Simulation summary

Crystal & Symmetry & System & Method & Remark & Result \\
\hline
NiAuSnSb(11$\bar{2}$0) & No. 156 & 10.3 Å thin film & HSE06 hybrid DFT & doubtful: it includes the strain energy of another functional's geometry & γ$_{surf}$ 0.82 J m-2 \\
MgCdZn2O4 & P-42m & neutral Cd-on-Zn antisite, 32-atom cell, from the pure elements & HSE06 hybrid DFT & doubtful: it includes the strain energy of another functional's geometry & formation energy E$_{f}$ 1.21 eV \\
Ag$_{2}$CdGeS$_{4}$ & No. 31 & lead-on-germanium substitution, sublattice concentration 1/4 & HSE06 hybrid DFT & - & substitutional energy 1.23 eV \\
Sc$_{3}$RhIn$_{3}$Sn$_{2}$(10$\bar{1}$0) & No. 189 & 6.3 Å thin film & HISS & - & theoretical E$_{g}$ 0.00 eV \\
CdSnZnO3 & P21/m & - & r2SCAN meta-GGA & - & theoretical E$_{g}$ 0.97 eV \\
Ca4Sb2N & I4/mmm & - & DFT (PBEsol) & - & DOS near E$_{F}$ (about ±0.2 eV) 0.466 states/eV per atom; G$_{H}$ 25.02 GPa; Young's modulus (Voigt–Reuss–Hill average) 64.43 GPa; C$_{11}$ 98.64 GPa; C$_{12}$ 24.27 GPa; C$_{13}$ 27.48 GPa \\
NaSrRhF6 & P312 & neutral Cu interstitial, 27-atom cell, from the pure elements & DFT (PBEsol) & - & formation energy E$_{f}$ 2.48 eV \\
Pb4AsI5 & C2/m & (100) surface, 9.6 Å film & HSE06 hybrid DFT & - & VBM depth below vacuum 5.26 eV \\
LiInP$_{2}$O$_{7}$ (lithium indium pyrophosphate) & No. 4 & - & HSE06 hybrid DFT & - & theoretical width of the largest electronic gap close to E$_{F}$ 6.173 eV; theoretical energy gap between occupied and unoccupied states 6.173 eV \\
LuGe$_{2}$TaO$_{8}$ & No. 82 & nitrogen-on-oxygen substitution (site 2 of 2), sublattice concentration 1/16 & DFT (PBEsol) & doubtful & theoretical width of the largest electronic gap close to E$_{F}$ 2.117 eV \\
RhZn$_{15}$ & No. 149 & neutral carbon at an interstitial site, 48-atom host supercell, Rh-rich regime & HSE06 hybrid DFT & doubtful: it includes the strain energy of another functional's geometry & formation energy E$_{f}$ 3.60 eV \\
Ag4SnSb & P4/mmm & (110) surface, 5.2 Å film & r2SCAN+D3(BJ) & - & work function Φ 4.50 eV \\
Hf$_{8}$C$_{3}$As$_{2}$N$_{3}$ & No. 164 & oxygen-on-nitrogen substitution (site 1 of 2), O doping level: 16.7% & DFT-LDA & - & DOS near E$_{F}$ (about ±0.4 eV) 0.245 states/eV per atom \\
TiHfNbC$_{3}$(110) & No. 107 & 4.5 Å thin film & DFT (PBEsol) & - & γ$_{surf}$ 1.97 J m-2 \\
Ca$_{4}$RhAg$_{3}$ & No. 166 & neutral calcium vacancy (next to 5 Ag, 6 Ca and 3 Rh), 32-atom cell, chemical potentials of the pure elements & vdW-DF-C09 & doubtful: it includes the strain energy of another functional's geometry & formation energy E$_{f}$ 2.01 eV \\
TiRuO4 & P21/c & (001) surface, 4.9 Å film & DFT (PBEsol) & - & DOS near E$_{F}$ (about ±0.2 eV) 0.374 states/eV per atom \\
WPtNi & I4mm & - & vdW-DF-C09 & doubtful: it includes the strain energy of another functional's geometry & enthalpy of formation -0.17 eV atom⁻¹ \\
GaS & C2/m & sheet, 1 layer & DFT-LDA & - & harmonic average of the effective mass of holes over crystal directions 1.020 m₀ \\
TiRhAs & Pnma & - & sX-LDA & doubtful: the average over energy may be far from the value at the Fermi level itself, and can even change the other way & DOS near E$_{F}$ (about ±0.4 eV) 0.291 states/eV per atom \\
DyNiIn$_{2}$ & No. 63 & - & TM & - & theoretical E$_{g}$ 0.00 eV \\
Cs$_{2}$KRhCl$_{6}$ & No. 225 & neutral cesium on the potassium site, 40-atom simulation cell & r2SCAN meta-GGA & - & average outward relaxation of the first-neighbor shell around the defect 0.050 Å; largest host-atom relaxation distance 0.050 Å \\
Pd$_{2}$AsTe & No. 14 & - & r2SCAN meta-GGA & - & volume per atom 19.7 Å^3/atom \\
PtSbSe & P3m1 & (11-20) surface, 15.5 Å film & r2SCAN meta-GGA & - & average nearest-neighbor distance 2.563 Å; height difference between the highest and lowest nuclei in the film 14.83 Å; minimum interatomic distance 2.420 Å \\
hexagonal rubidium hexafluorogermanate & No. 186 & neutral germanium vacancy, 36-atom simulation cell & HSE06 hybrid DFT & doubtful: the cell, or its vacuum, may be too small for this result & theoretical width of the largest electronic gap close to E$_{F}$ 3.792 eV; theoretical energy gap between occupied and unoccupied states 3.792 eV; net spin magnetisation per cell 4 μB; largest single-site spin moment (m$_{max}$) 0.744 μB \\